Computed values

When Al (Fm-3m) (under a constant hydrostatic pressure of 8 GPa, in tension along [100], other stresses relaxed, stress and strain counted from the hydrostatic state) is calculated with DFT-r2SCAN (remark: past the first instability in r2SCAN), the separation of the neighboring aluminum atoms pulled apart most under tensile loading to 32.5% strain is 3.174 Å, the separation of the neighboring aluminum atoms pulled apart most under tensile loading to 35% strain is 3.212 Å, the separation of the neighboring aluminum atoms pulled apart most under tensile loading to 37.5% strain is 3.250 Å, the separation of the neighboring aluminum atoms pulled apart most under tensile loading to 40% strain is 3.288 Å and the separation of the neighboring aluminum atoms pulled apart most under tensile loading to 42.5% strain is 3.327 Å.